At the DFT (PBEsol) level, the Ni₂InTe(100) surface (Pbcm, orthorhombic) (film thickness 7.9 Å) shows a surface energy of 1.32 J/m2.

At the r²SCAN+SOC level, a Ta-for-Au substitution in A15 V₃Au (site fraction 1/8) shows a substitution energy of 0.08 eV.

At the r2SCAN meta-GGA level, the ordered PbSe₀.₅Te₀.₅(110) surface (P2/m, monoclinic) (film thickness 7.7 Å) shows an electron affinity of 3.99 eV.

At the HSE06 hybrid DFT level, the (10-10) surface of Mg4Au3In (R-3m) (6.8 Å film) (remark: doubtful: the cells may differ in a second way, such as a distortion that only some of them made, so their differences needn't come from the stated change) shows a work function of 3.87 eV.